Benchmark for Ag2Te (P21/m)

Density: calculated: GGA-PBE 3.1 g/cm³ | measured: 8.5 g/cm³ (monoclinic)